Simulation summary

rubidium cadmium arsenide RbCd4As3 (R-3m) by DFT (r2SCAN) → formation energy from the elements -0.4 eV atom⁻¹
sodium phosphide NaP (P212121) by DFT (r2SCAN) → formation energy from the elements -0.5 eV atom⁻¹
intermetallic YAgAl2 (R-3m) by DFT (r2SCAN) → formation energy from the elements -0.5 eV atom⁻¹
La8Ge5Se (I-4) by DFT (r2SCAN) → formation energy from the elements -1.1 eV atom⁻¹
barium phosphide Ba3P4 (Fdd2) by r2SCAN+rVV10 → formation energy from the elements -1.2 eV atom⁻¹
chalcopyrite CdSiAs2 (I-42d) by rev-vdW-DF2 → formation energy from the elements -0.1 eV atom⁻¹; vs measured: formation enthalpy -74.5 kJ/mol
AlB2-type WB2 (P6/mmm) by DFT (r2SCAN) → formation energy from the elements 0.0 eV atom⁻¹
niobium nickel silicide Nb6Ni16Si7 (Fm-3m) by DFT (r2SCAN) → formation energy from the elements -0.6 eV atom⁻¹
lanthanum nitride La2N (R-3m), spin-restricted by DFT (r2SCAN) → formation energy from the elements -1.0 eV atom⁻¹
hafnium telluride Hf3Te2 (I4/mmm) by optB86b-vdW → formation energy from the elements -0.6 eV atom⁻¹
Ca7PbTi8O24 (I-4m2) by hybrid DFT (HSE06) → formation energy from the elements -3.1 eV atom⁻¹
Sb2OS2 (P4/nmm) by HSE06+D3 → formation energy from the elements -0.6 eV atom⁻¹
ScB3O6 (C2) by hybrid DFT (HSE06) → formation energy from the elements -2.8 eV atom⁻¹
calcium gallium nitride Ca3Ga2N4 (C2/c) by hybrid DFT (HSE06) → formation energy from the elements -0.8 eV atom⁻¹
indium telluride In2Te (Fmmm) by DFT (r2SCAN) → formation energy from the elements -0.2 eV atom⁻¹; vs measured: In2Te (orthorhombic, Pnnm): formation enthalpy -79.9 kJ/mol, or -0.276 eV/atom (298 K)
MgCu2Sr2O2S2 (I4/mmm) by hybrid DFT (HSE06) → formation energy from the elements -1.8 eV atom⁻¹
barium copper telluride BaCuTe2 (P21/c) by r2SCAN+rVV10 → formation energy from the elements -1.0 eV atom⁻¹
γ-K2CO3 by r2SCAN+rVV10 → formation energy from the elements -2.0 eV atom⁻¹; vs measured: formation enthalpy -274.24 kcal/mol (291 K)
IrPt (R-3m) by DFT (r2SCAN) → formation energy from the elements 0.0 eV atom⁻¹
rock salt ZrO by DFT (r2SCAN) → formation energy from the elements -2.4 eV atom⁻¹
Be4Te3Se (P-4m2) by r2SCAN+rVV10 → formation energy from the elements -0.6 eV atom⁻¹
Bi4GeTe6S (P-3m1) by r2SCAN+rVV10 → formation energy from the elements -0.3 eV atom⁻¹
AgCd2GaSe4 (I-42m) by r2SCAN+rVV10 → formation energy from the elements -0.6 eV atom⁻¹
intermetallic SrRh3Zn2 (P6/mmm) by r2SCAN+rVV10 → formation energy from the elements -0.4 eV atom⁻¹